Ca2Y2Pt3 in R-3m by r2SCAN => ΔHf -1.1 eV/atom